ordered K0.75Na0.25Se (#71)
functional: r2SCAN+rVV10
volume: 32.1 Å³ per atom